crystal	symmetry	method	result
MgV4S8	P-1	DFT (r2SCAN)	E above hull 7 meV per atom; cohesive energy (E_coh) 4.60 eV per atom; mass per unit volume 3.38 g/cm³
Li5AmO6	C2/m	DFT (r2SCAN)	E above hull 9 meV per atom; cohesive energy (E_coh) 4.37 eV per atom; mass per unit volume 5.52 g/cm³; formation energy per atom including spin-orbit coupling -2.195 eV per atom